DFT results

* tungsten molybdenum oxide W2MoO9 (Cmmm), -1% (010) biaxial strain: vdW-DF-cx atomic volume 14.9 Å3/atom
* KMgLuN2 (P-4m2), at 3 GPa: DFT-PBE atomic volume 19.7 Å3/atom